DFT results

crystal & symmetry & method & result \\
\hline
Ba2I3Br & C2/m & r2SCAN+rVV10 shifted to the HSE06 gap & principal index of refraction at λ = 589 nm with vibration direction 21° from c 1.89; refractive index n along [010] at λ = 589 nm 1.90; n(589 nm) at 44° from the a axis 1.91 \\
C12H9Cl4N2O2 & P-1 & r2SCAN+rVV10 shifted to the HSE06 gap & n(589 nm) at 33° from the a axis 1.28; principal refractive index at 589 nm (25° from b) 2.09; principal index of refraction at λ = 589 nm with vibration direction 51° from c 2.26 \\